DFT results

According to r²SCAN, a Zn atom (bonded to 4 O; 2.98 Å from the defect) at interstitial H (charge +1; as a hydroxyl; nearest metals Zn at 2.3 Å, Zn at 2.4 Å, Ga at 2.5 Å, Zn at 2.8 Å and Zn at 3.0 Å) in amorphous Ga-Zn oxide (Ga:Zn = 1:2) (remark: such values missed their lab check; a learned potential made the glass; the sign means little, as η is near 1) has a ⁶⁷Zn C_Q of 26.0 MHz and a quadrupolar asymmetry of 0.90.